BaScPd<sub>2</sub>Ga<sub>2</sub> (space group No. 164) | r2SCAN | elastic constant C<sub>11</sub>: 121 GPa | elastic constant C<sub>12</sub>: 71.0 GPa | elastic constant C<sub>13</sub>: 41.2 GPa | elastic constant C<sub>33</sub>: 87.0 GPa | elastic constant C<sub>44</sub>: 5.5 GPa | elastic constant C<sub>14</sub>: -1.3 GPa
Ni2Nb9S6 (space group P-62m) | r2SCAN | elastic constant C<sub>11</sub>: 189 GPa | elastic constant C<sub>12</sub>: 95.1 GPa | elastic constant C<sub>13</sub>: 82.8 GPa | elastic constant C<sub>33</sub>: 244 GPa | elastic constant C<sub>44</sub>: 63.8 GPa
NiRu<sub>3</sub>As<sub>6</sub>P<sub>2</sub> (space group No. 10) | r2SCAN | elastic constant C<sub>46</sub>: 3.4 GPa
Cs2K4Fe2O5 (space group C2/m) | r²SCAN+U | elastic constant C<sub>11</sub>: 63.7 GPa | elastic constant C<sub>12</sub>: 26.1 GPa | elastic constant C<sub>13</sub>: 31.2 GPa | elastic constant C<sub>22</sub>: 50.1 GPa | elastic constant C<sub>23</sub>: 26.2 GPa | elastic constant C<sub>33</sub>: 55.7 GPa
CoInTaS<sub>3</sub> (space group No. 11) | r2SCAN | elastic constant C<sub>11</sub>: 49.4 GPa | elastic constant C<sub>12</sub>: 14.7 GPa | elastic constant C<sub>13</sub>: 25.6 GPa | elastic constant C<sub>22</sub>: 127 GPa | elastic constant C<sub>23</sub>: 31.1 GPa | elastic constant C<sub>33</sub>: 107 GPa
Zr<sub>3</sub>MnPd<sub>12</sub> (space group No. 123) | r2SCAN | elastic constant C<sub>11</sub>: 259 GPa | elastic constant C<sub>12</sub>: 138 GPa | elastic constant C<sub>13</sub>: 136 GPa | elastic constant C<sub>33</sub>: 253 GPa | elastic constant C<sub>44</sub>: 101 GPa | elastic constant C<sub>66</sub>: 100 GPa
MnAs<sub>4</sub>S<sub>7</sub> (space group No. 12) | r²SCAN+rVV10 | elastic constant C<sub>46</sub>: 2.5 GPa
In<sub>3</sub>Se<sub>2</sub>S<sub>2</sub> (space group No. 12) | r2SCAN | elastic constant C<sub>46</sub>: 3.0 GPa
Au<sub>3</sub>P<sub>11</sub> (space group No. 8) | r2SCAN | elastic constant C<sub>44</sub>: 50.3 GPa | elastic constant C<sub>55</sub>: 39.2 GPa | elastic constant C<sub>66</sub>: 35.0 GPa | elastic constant C<sub>15</sub>: 14.0 GPa | elastic constant C<sub>25</sub>: -0.3 GPa | elastic constant C<sub>35</sub>: -0.1 GPa
La<sub>4</sub>BiSbTe<sub>2</sub> (space group No. 10) | r²SCAN+rVV10 | elastic constant C<sub>46</sub>: 22.6 GPa
CaBiIn2Te4 (space group P2/m) | r²SCAN+rVV10 | elastic constant C<sub>46</sub>: 15.8 GPa
Ca<sub>2</sub>Sc<sub>3</sub>Sb<sub>4</sub> (space group No. 14) | r²SCAN+rVV10 | elastic constant C<sub>46</sub>: 3.0 GPa
LaNiIn6 (space group P4/mmm) | r2SCAN | elastic constant C<sub>11</sub>: 103 GPa | elastic constant C<sub>12</sub>: 36.5 GPa | elastic constant C<sub>13</sub>: 53.9 GPa | elastic constant C<sub>33</sub>: 93.4 GPa | elastic constant C<sub>44</sub>: 31.0 GPa | elastic constant C<sub>66</sub>: 34.6 GPa
LiBa<sub>2</sub>AlS<sub>4</sub> (space group No. 11) | r²SCAN+rVV10 | elastic constant C<sub>46</sub>: -3.7 GPa
TiNbAl<sub>2</sub> (space group No. 123) | r2SCAN | elastic constant C<sub>11</sub>: 180 GPa | elastic constant C<sub>12</sub>: 134 GPa | elastic constant C<sub>13</sub>: 105 GPa | elastic constant C<sub>33</sub>: 199 GPa | elastic constant C<sub>44</sub>: 129 GPa | elastic constant C<sub>66</sub>: 109 GPa
Nb<sub>4</sub>W<sub>5</sub> (space group No. 139) | r2SCAN | elastic constant C<sub>11</sub>: 412 GPa | elastic constant C<sub>12</sub>: 167 GPa | elastic constant C<sub>13</sub>: 165 GPa | elastic constant C<sub>33</sub>: 429 GPa | elastic constant C<sub>44</sub>: 76.4 GPa | elastic constant C<sub>66</sub>: 72.1 GPa
MgMnRhPt (space group F-43m) | r2SCAN | elastic constant C<sub>11</sub>: 221 GPa | elastic constant C<sub>12</sub>: 121 GPa | elastic constant C<sub>44</sub>: 97.2 GPa
KNa2AuO2 (space group Pnnm) | r2SCAN | elastic constant C<sub>11</sub>: 60.8 GPa | elastic constant C<sub>12</sub>: 28.0 GPa | elastic constant C<sub>13</sub>: 29.6 GPa | elastic constant C<sub>22</sub>: 38.7 GPa | elastic constant C<sub>23</sub>: 28.9 GPa | elastic constant C<sub>33</sub>: 71.6 GPa
MnCu<sub>5</sub> (space group No. 12) | r2SCAN | elastic constant C<sub>11</sub>: 243 GPa | elastic constant C<sub>12</sub>: 102 GPa | elastic constant C<sub>13</sub>: 86.5 GPa | elastic constant C<sub>22</sub>: 246 GPa | elastic constant C<sub>23</sub>: 81.5 GPa | elastic constant C<sub>33</sub>: 271 GPa
LaYIr<sub>2</sub>Ga<sub>4</sub> (space group No. 38) | r2SCAN (remark: elastically unstable) | elastic constant C<sub>11</sub>: 105 GPa | elastic constant C<sub>12</sub>: 116 GPa | elastic constant C<sub>13</sub>: 58.3 GPa | elastic constant C<sub>22</sub>: 192 GPa | elastic constant C<sub>23</sub>: 81.4 GPa | elastic constant C<sub>33</sub>: 102 GPa
C<sub>14</sub>H<sub>16</sub>N<sub>2</sub>O<sub>8</sub>Zn (space group No. 2) | r²SCAN+rVV10 | elastic constant C<sub>44</sub>: 13.4 GPa | elastic constant C<sub>55</sub>: 11.7 GPa | elastic constant C<sub>66</sub>: 14.7 GPa | elastic constant C<sub>14</sub>: -4.8 GPa | elastic constant C<sub>15</sub>: 5.7 GPa | elastic constant C<sub>16</sub>: -13.7 GPa
BaCaCo2F8 (space group P-1) | r²SCAN+U | elastic constant C<sub>24</sub>: -4.6 GPa | elastic constant C<sub>25</sub>: 1.9 GPa | elastic constant C<sub>26</sub>: -7.7 GPa | elastic constant C<sub>34</sub>: -0.6 GPa | elastic constant C<sub>35</sub>: -3.6 GPa | elastic constant C<sub>36</sub>: -4.8 GPa
LaMg<sub>2</sub>Ag<sub>4</sub> (space group No. 139) | r2SCAN | elastic constant C<sub>11</sub>: 114 GPa | elastic constant C<sub>12</sub>: 66.8 GPa | elastic constant C<sub>13</sub>: 37.5 GPa | elastic constant C<sub>33</sub>: 119 GPa | elastic constant C<sub>44</sub>: 20.0 GPa | elastic constant C<sub>66</sub>: 26.6 GPa
C<sub>7</sub>H<sub>17</sub>EuO<sub>11</sub> (space group No. 2) | r²SCAN+rVV10 | elastic constant C<sub>44</sub>: 13.0 GPa | elastic constant C<sub>55</sub>: 15.7 GPa | elastic constant C<sub>66</sub>: 22.8 GPa | elastic constant C<sub>14</sub>: 0.6 GPa | elastic constant C<sub>15</sub>: 0.8 GPa | elastic constant C<sub>16</sub>: -2.4 GPa